DFT results

Q: What does SevenNet-0 (machine-learned potential) give for KLu₂F₇ (potassium lutetium fluoride) (space group Cmmm, No. 65)?
A: The mean atomic volume is 16.3 A^3/atom.

Q: What does HSE give for Ga₂Al₂N₃P (space group Cmm2, No. 35)?
A: The mean atomic volume is 12.9 A^3/atom.